First-principles data

| compound | symmetry | method | result |
|---|---|---|---|
| ordered CuSe0.5S1.5 | #6 | r²SCAN | nearest neighbours (S–S) 2.03 Å; nearest neighbours (Se–S) 2.18 Å; nearest neighbours (Cu–S) 2.39 Å |
| Nb2CuZn | P4/mmm | r²SCAN | nearest neighbours (Nb–Cu) 2.78 Å; nearest neighbours (Nb–Zn) 2.78 Å |